DFT results

We ran optB88-vdW//rev-vdW-DF2 on the CH2OH* fragmentation step giving CH2* + OH* on an Al3Sc(111) slab with an Al/Sc mixed termination (remark: not checked against measurements) and found that its energy of reaction with all species adsorbed separately is -2.02 eV.